Crystal; Case; Functional; Remark; Adsorption energy, negative when adsorption is favourable [eV]
MeSH adsorbed on dried amorphous SiO2, with strained, exposed Si and 1.4 free OH per nm²; associative (non-dissociative) adsorption at 0.69 nm⁻²; rev-vdW-DF2//r²SCAN+rVV10; "the same calculation in r2SCAN+rVV10 missed its lab check; one small patch, and a learned potential made the glass; the surface is metastable, as it has a lower form"; -0.93